Computed values

formula; symmetry; system; functional; remark; result
Cu4Ni15Fe(001); #85; -; RPBE; on (001), nearest to Cu and Fe; "dissociative adsorption barrier of gas-phase CO2 (RPBE) 1.02 eV; RPBE energy of the CO2 dissociation transition state relative to the gas-phase molecule and clean surface 1.02 eV; final-state energy EFS for CO2 dissociation (adjacent fragments, RPBE) 0.40 eV"
ErPt6Ga3; R-3c; (0001) surface; RPBE; on (0001), C next to Pt, O to Ga and Pt; "dissociative adsorption barrier of gas-phase CO2 (RPBE) 1.57 eV; RPBE energy of the CO2 dissociation transition state relative to the gas-phase molecule and clean surface 1.57 eV; final-state energy EFS for CO2 dissociation (adjacent fragments, RPBE) 1.30 eV"
K2Pt2In; C2/c; (11-1) surface; RPBE; on (11−1), C next to Pt, O to In and K; "dissociative adsorption barrier of gas-phase CO2 (RPBE) 0.44 eV; final-state energy EFS for CO2 dissociation (adjacent fragments, RPBE) -0.08 eV; RPBE energy of the CO2 dissociation transition state relative to the gas-phase molecule and clean surface 0.44 eV"
SnPtPd5Si2(21-1); #6; -; RPBE; on the PtSi side of (21−1), nearest to Pt and Si; "dissociative adsorption barrier of gas-phase CO2 (RPBE) 0.89 eV; final-state energy EFS for CO2 dissociation (adjacent fragments, RPBE) -0.16 eV"
MgV10Cu7; Amm2; (001) surface; RPBE; on the MgCu side of (001), C nearest to Cu, O to Mg; dissociative adsorption barrier of gas-phase CO2 (RPBE) 0.21 eV
CuPd6La2(111); #225; -; RPBE; on (111), nearest to Pd; "dissociative adsorption barrier of gas-phase CO2 (RPBE) 0.43 eV; ΔE‡(CO2* dissociation, RPBE) 0.80 eV; RPBE energy of the CO2 dissociation transition state relative to the gas-phase molecule and clean surface 0.43 eV"
FeNi15Zn4; P-1; (001) surface; RPBE; on (001), C next to Ni, O to Fe and Zn; "dissociative adsorption barrier of gas-phase CO2 (RPBE) 0.63 eV; RPBE energy of the CO2 dissociation transition state relative to the gas-phase molecule and clean surface 0.63 eV; final-state energy EFS for CO2 dissociation (adjacent fragments, RPBE) -0.12 eV"
In5Se(20-1); #12; -; RPBE; on the In side of (20−1), next to In; "dissociative adsorption barrier of gas-phase CO2 (RPBE) 1.6 eV; RPBE energy of the CO2 dissociation transition state relative to the gas-phase molecule and clean surface 1.60 eV"